[GGA-PBEsol] Be3HgS2Se2 (space group Pmm2, No. 25) (remark: doubtful): direction-averaged hole mass mh (harmonic mean) = 0.628 mₑ
[GGA-PBEsol] Sc2Se (space group I4/mmm, No. 139), in the Sc2Te lattice (remark: without LO-TO splitting): maximum zone-center phonon frequency (no LO-TO splitting) = 278 cm^-1
[LDA] Al6CoRu5 (space group P4/mmm, No. 123): calculated Eg = 0.00 eV
[PET-MAD-S 1.6 (machine-learned potential)] LaTeF (space group P6_3/mmc, No. 194): heat of formation = -3.11 eV atom⁻¹
[LDA] ZnIn2Te2Se2 (space group C2): conduction-band effective mass = 0.09 mₑ
[PBEsol+DMFT] ilmenite TiNiO3 (space group R-3) (remark: not the ground state): largest long-lived d-shell local moment in the paramagnetic state = 1.845 Bohr magnetons, max. instantaneous d moment = 1.892 Bohr magnetons
[r²SCAN] NbTi3CN3 (space group Pmm2, No. 25): near-Fermi-level density of states (DOS, window half-width ≈ 0.2 eV) = 0.382 states/eV per atom
[r²SCAN] SnMo2N (space group R3m, No. 160): near-Fermi-level density of states (DOS, window half-width ≈ 0.2 eV) = 0.698 states/eV per atom, Fermi velocity averaged over the Fermi surface = 3.271 10⁵ m/s, unscreened plasma energy averaged over polarisation directions = 4.322 eV, in-plane Drude plasma frequency = 4.426 eV, Drude plasma frequency for light polarized along c = 4.108 eV, product of resistivity and electron mean free path, averaged over directions = 11.14 10⁻¹⁶ Ω m²
[r²SCAN] PbSn2Si (space group P3m1, No. 156), in the Sn2GeSi lattice: nearest-neighbor distance averaged over all atoms = 2.563 Å, ⟨dNN⟩ (Pb site, 4-fold coordination) = 2.681 Å
[r²SCAN] TaHfCa2N4 (space group P2/m, No. 10): near-Fermi-level density of states (DOS, window half-width ≈ 0.2 eV) = 0.187 states/eV per atom
[revPBE0] LaBaS2F (space group P4/nmm, No. 129), +1% biaxial strain in (100), no Poisson relaxation (remark: without LO-TO splitting): maximum zone-center phonon frequency (no LO-TO splitting) = 368 cm^-1
[TASK] rhombohedral KNbO3 (space group R3m), +1.5% uniaxial strain along [1-100]: calculated Eg (direct) = 3.861 eV
[GGA-PBEsol] BiScBa2O6 (space group R-3, No. 148), (0001)-plane biaxial strain: -2% (remark: doubtful: the cell's symmetry or starting geometry may have kept it from a lower structure; without LO-TO splitting): maximum zone-center phonon frequency (no LO-TO splitting) = 738 cm^-1
[LDA] HgTeS2 (space group C2/m, No. 12) (remark: doubtful: it relaxed to a cell whose proportions differ from the given one's by over 8%): V/N = 23.3 Å³/atom
[HSE06] Cd2SnO4 (space group Pbam), +0.75% uniaxial strain along [001]: calculated Eg (direct) = 2.096 eV
[HSE06] BeCd3Te4 (space group P-43m): heat of formation = -0.54 eV atom⁻¹
[r²SCAN] AlIn3P3Sb (space group Pmm2, No. 25), (100)-plane biaxial strain: +1%: strain energy Es = 2.133 meV atom⁻¹, mean in-plane stress σ∥ (positive = tensile) = 1.278 GPa
[HISS] Ga7PBi6 (space group I-4m2, No. 119): calculated Eg = 0.00 eV
[HISS] KCsSe (space group R-3m, No. 166): calculated Eg (direct) = 3.275 eV
[SevenNet-l3i5 (machine-learned potential)] ordered Sn0.25Si0.75 (space group P3m1, No. 156), in the GeSi3 lattice (remark: without LO-TO splitting): maximum zone-center phonon frequency (no LO-TO splitting) = 477 cm^-1
[GGA-PBEsol] GaTa2C MAX phase (space group P6_3/mmc, No. 194), (0001)-plane biaxial strain: +1.2%: lowest optical phonon frequency at Γ (imaginary shown as negative) = 63.55 cm^-1
[vdW-DF-cx] MnS2 (space group R-3m): near-Fermi-level density of states (DOS, window half-width ≈ 0.2 eV) = 0.485 states/eV per atom, Fermi velocity averaged over the Fermi surface = 2.632 10⁵ m/s, spin polarization near the Fermi level = -9.61 %, highest spin magnetic moment among all atomic sites = 2.739 Bohr magnetons; vs experiment: MnS2 (pyrite, Pa-3): ordered moment = 5 μB (for Mn)
[PET-MAD-S 1.6 (machine-learned potential)] TiCu3LiSe4 (space group P-43m, No. 215): G_VRH = 20.30 GPa, VRH Young's modulus = 53.23 GPa, elastic stiffness coefficient c11 = 81.08 GPa, elastic stiffness coefficient c12 = 30.03 GPa, elastic stiffness coefficient c44 = 17.40 GPa, Poisson's ratio from the Hill-averaged bulk and shear moduli = 0.311
[HSE06] CrZrHf2N2 (space group Amm2, No. 38) (remark: doubtful): V/N = 14.5 Å³/atom